DFT results

Q: What does rev-vdW-DF2 on r2SCAN+rVV10 geometries give for the reaction Al-N + HCl → Al-Cl + H-N of one molecule with one Al-N bond in non-crystalline Al₃O₃N (at one 1.97 Å bond picked for a low transition state and for a low product, with the attacked Al bonded to 2 O and 2 N, and the leaving N to 4 Al at angles of 106°, 113° and 117° to the bond) (remark: the same calculation in r2SCAN+rVV10 missed its lab check on reaction energies; a learned potential made the glass; other bonds change too; the search is unsure in glasses with a metal; the molecule falls apart with no barrier; includes a lasting rearrangement of the glass)?
A: The net reaction energy E_rxn (reference: molecule in vacuum and empty glass matrix, negative values favorable) is 0.09 eV.